Calculated properties

Calculations on monoclinic Ir4SiGe (space group P21/c) (m/n superlattice, m = 2, n = 2) with r²SCAN yield a mean Si–neighbor distance (7 nearest neighbors) of 2.481 Å and a mean Ge–neighbor distance (7 nearest neighbors) of 2.537 Å.